Simulation summary

YLuF6 in Fm-3m by rSCAN -> E_mix (ref. LuF3 and YF3, both Pm-3m) -0.178 meV/atom